Computed values

| crystal | space group | case | functional | tensile surface stress averaged over directions [N/m] |
|---|---|---|---|---|
| orthorhombic SrAu2 | Imma, orthorhombic | (011) surface, Au-terminated, with SrAu beneath | r²SCAN | 0.3 |